DFT results

| formula | method | result |
|---|---|---|
| (321) twin boundary in rutile SnO2 | r2SCAN meta-GGA | nearest-neighbor O-O distance 2.49 Å; minimum O-Sn distance 2.02 Å; nearest-neighbor Sn-Sn distance 3.16 Å |
| (120) twin boundary in monoclinic ZrO2 | r2SCAN meta-GGA | nearest-neighbor O-O distance 2.44 Å; minimum O-Zr distance 1.97 Å; nearest-neighbor Zr-Zr distance 3.18 Å |